- rhombohedral Co$_2$Ni$_2$Ru in R-3m, No. 166, (0001) plane strained biaxially by +1.6%: HISS (remark: doubtful) mean atomic volume 13 Å3/atom
- LaCuTe in P-6m2: r2SCAN meta-GGA mean atomic volume 25 Å3/atom
- monoclinic HOSeY in P2$_1$/m, No. 11, (001) plane strained biaxially by -3%: OFR2 mean atomic volume 16 Å3/atom
- trigonal AlB$_2$N$_3$ in P3m1, No. 156, pressurized to 10 GPa: PET-OMat-S (machine-learned potential) mean atomic volume 7 Å3/atom
- tetragonal RuZr$_4$ in I4/m, No. 87: optPBE-vdW mean atomic volume 21 Å3/atom
- SnWS2Se2 in Cm: rVV10 mean atomic volume 24 Å3/atom
- full-Heusler AlFe$_2$Ta, pressurized to 16 GPa: PET-MAD-S 1.6+D3(BJ) (machine-learned potential) mean atomic volume 12 Å3/atom
- Ta2NbAu6Ga3 in Cmmm: r2SCAN meta-GGA mean atomic volume 17 Å3/atom